Computed values

In adatom on Pt(100) by r2SCAN+rVV10 => closest Pt separation at the energetically most favourable adsorption site 2.68 Å, perpendicular height over the clean surface's highest atom, in the most favorable site 1.81 Å, Bader charge at the lowest-energy site 0.74 e, unsigned Hirshfeld spin moment of the adatom in its ground-state adsorption site 0.00 μ_B